gaseous Ru(vtms)(CO)3⁺, doublet, cation of: tricarbonyl(vinyltrimethylsilane)ruthenium | ωB97X-D3(BJ) | Ru partial atomic charge (Hirshfeld) 0.35 e | Hirshfeld charge on the vinyltrimethylsilane ligand 0.31 e | lowest net charge of one carbonyl ligand from Hirshfeld population analysis 0.09 e | highest sum of the C and O Hirshfeld charges within one carbonyl ligand 0.13 e | net Hirshfeld spin population at the Ru site 0.91 | Hirshfeld spin population on the vinyltrimethylsilane ligand 0.07